Calculated properties

| crystal | symmetry | system | functional | remark | result |
|---|---|---|---|---|---|
| La₂Y₂O₄TeSe | Amm2 | +2% biaxial strain in the (001) plane, other dimensions held | r²SCAN | - | lowest optical phonon at the zone centre (negative if imaginary) 40.98 cm⁻¹; mean electronic relative permittivity 5.891; long-wavelength refractive index (mean over directions) 2.427 |
| InGaS2 | P21/m | +2.4% biaxial strain in the (010) plane | r2SCANh | - | calculated smallest direct gap 2.114 eV |
| KLaS₂ | R3̄m | -1.5% uniaxial strain along [1-100] | PBEsol | - | energy relative to the unstrained cell 1.346 meV/atom; uniaxial stress, positive in tension -1.011 GPa |
| TaNiGa | P6̄2m | - | MS-B86bl | doubtful: it includes the strain energy of another functional's geometry | energy of formation -0.37 eV per atom |